Calculations on a Zr-for-Pd substitution (Zr_Pd) in palladium telluride PdTe₂ [P-3m1] (substituted fraction x = 1/9) with PBEsol yield a substitutional energy of -0.31 eV.
With r2SCAN, we obtain for a neutral La-on-Ca antisite defect (La_Ca) in intermetallic CaLaCo₄ [F-43m] (supercell of 24 atoms) a density of states N(E) averaged over approximately E_F ± 0.4 eV of 0.894 states/eV per atom, a DOS spin polarization near E_F of -61.03 %, a total magnetic moment per cell of 17.86 μB and a highest spin magnetic moment among all atomic sites of 1.607 μB.
Calculations on the (001) surface of HfPdAu2 [Pmmn] (10.0 Å film) with PBEsol yield a γ_surf of 1.54 J/m2.
Calculations on a neutral vacancy on the Pd sublattice (V_Pd) (6-fold site) in Pd₇ZnAs₂Te₂ [I4/mmm] (24-atom supercell, referenced to the pure elements) with r2SCAN (remark: doubtful) yield an energy of formation of 1.86 eV.
With MS-B86bl, we obtain for the (1 0 1) facet of intermetallic Nb₃Pd₂ [I4/mmm] (film 11.0 angstroms in thickness) a work function of 4.10 eV.
Calculations on the (10-10) facet of Ti₃Nb₃GeSi₂ [P-62m] (film 5.9 angstroms in thickness) with SG4 yield a density of states N(E) averaged over approximately E_F ± 0.2 eV of 1.269 states/eV per atom.
With LDA, we obtain for a neutral vacancy on the P sublattice (V_P) in Ga₅NP₂As₂ [Imm2] (30-atom supercell, referenced to the pure elements) (remark: doubtful: it includes the strain energy of another functional's geometry) an energy of formation of 3.13 eV.
With r2SCAN, we obtain for a Nb-for-Ti substitution (Nb_Ti) in intermetallic MgTiPd [P4/nmm] (substituted fraction x = 1/8) a density of states N(E) averaged over approximately E_F ± 0.4 eV of 0.530 states/eV per atom.
With r2SCAN, we obtain for the barium tin lead telluride BaSnPbTe₃ [C2/m] an average volume per atom of 37.1 A^3/atom.
With GFN1-xTB (tight binding), we obtain for HfSi₄Ge₂C₇ [Cm] a computed VBM–CBM gap of 1.60 eV.
With PBE0, we obtain for Fe2Te3Se [Pm] a computed max. energy gap near E_F of 1.857 eV and a computed energy gap between occupied and unoccupied states of 1.857 eV.
With SCAN+rVV10, we obtain for the (001) surface of YIrGa [Pnma] (3.8 Å film) (remark: doubtful: it includes the strain energy of another functional's geometry) a γ_surf of 1.53 J/m2.
With PBEsol, we obtain for the cobalt gallium germanide Co₂GaGe [Fm-3m] a Debye temperature from elastic wave velocities of 373.5 K.
Calculations on a Re-for-Ni substitution (Re_Ni) in tetrataenite (NiFe) (25% Re doping) with WC (remark: doubtful) yield a density of states N(E) averaged over approximately E_F ± 0.4 eV of 1.012 states/eV per atom, a DOS spin polarization near E_F of -14.78 %, a total magnetic moment per cell of 8.964 μB and a highest spin magnetic moment among all atomic sites of 2.069 μB.
With PBEsol, we obtain for neutral C in an interstitial position (Cᵢ) in technetium phosphide Tc₂P₃ [C2/m] (in the phosphorus-rich limit, using a cell of 30 atoms) an energy of formation of 3.45 eV.
With WC, we obtain for the (11-20) facet of InB₃N₄ [P3m1] (film 6.9 angstroms in thickness) an ionization potential (IP) of 4.88 eV.